Calculated properties

Cu7Al [Fm-3m], neutral Cu vacancy (next to 12 Cu), 32-atom cell | r²SCAN | DOS within ~0.4 eV of EF 0.283 states/eV per atom
shandite Co₃Sn₂Se₂ [R3̄m], neutral Se vacancy, 28-atom cell | DFT-LDA | DOS within ~0.4 eV of EF 0.942 states/eV per atom | spin polarization ratio near the Fermi energy -9.89 % | cell spin magnetic moment 3.945 μB | maximum local spin moment 1.027 μB